Simulation summary

La4Si3 (space group I-43d); r2SCAN+rVV10; density: 5.28 g/cm³; atomisation energy per atom: 5.25 eV per atom; DOS at the Fermi level: 0.031 per eV per atom
Ba4Sc3TcO12 (space group Im-3m); r2SCAN, Reuss's bound at 300 K; r2SCAN Reuss-averaged bulk modulus at room temperature: 131.3 GPa
Ca10As2S7 (space group C2/m); HSE; theoretical band gap E_g: 0.80 eV
Ba3Ge2Po6 (space group R-3c); HSE; E_form: -0.98 eV per atom